Simulation summary

At the r2SCAN level, B11 TiAg shows a shear modulus of 47 GPa and a Young's modulus of 124 GPa.
According to diffusion Monte Carlo on cohesion (with LDA's fixed nodes), scheelite-type CaMoO4 (I41/a) has a cohesive energy by diffusion Monte Carlo of 5.76 eV per atom.